DFT results

La3NSe3 (#12) by r2SCAN+rVV10 (remark: has imaginary modes) → most negative phonon frequency -43 cm-1, largest phonon frequency in the Brillouin zone 551 cm-1, highest LO phonon frequency at Γ 551 cm-1
Ag5Bi2F12 (#12) by DFT (r2SCAN) (remark: has imaginary modes) → most negative phonon frequency -53 cm-1, largest phonon frequency in the Brillouin zone 444 cm-1, highest LO phonon frequency at Γ 444 cm-1